Calculated properties

rev-vdW-DF2 run on amorphous SiO2 slab bearing 4.1 OH per square nanometer of surface, band of the O-H stretch of OH bonded to Si (one mode per cell) at the reacting site after the step O-H* + O-SiMe2(NMe2)* → (O)2SiMe2* + HNMe2 (earlier: SiMe2(NMe2)2 binds at O-H and loses NMe2 as HNMe2), 1.5 nm² surface cell (remark: not checked against measurements; one small patch, and a learned potential made the glass; the product may have lower forms) finished: per-cell infrared absorption intensity for light polarized normal to the surface = 34 km/mol
r²SCAN+rVV10 run on amorphous Si3N4 with 4.3 F and 4.3 NH per nm², band of the N-H stretch of NH bonded to two Si (3 modes per cell), 1.2 nm² cell (remark: not checked against measurements; one small patch, and a learned potential made the glass) finished: per-cell infrared absorption intensity for light polarized normal to the surface = 49 km/mol
PBEsol run on (2×1) Si(001) with H termination everywhere else, band of the twist of SiH2 bonded to Cl and Si (one mode per cell) at the reacting site after the step SiH2Cl2(g) → SiH2Cl* + Cl* (at the two atoms of one dimer (bare Si and bare Si)), 2.4 nm² surface cell (remark: not checked against measurements; the product may have lower forms) finished: per-cell infrared absorption intensity for light polarized normal to the surface = 0.2 km/mol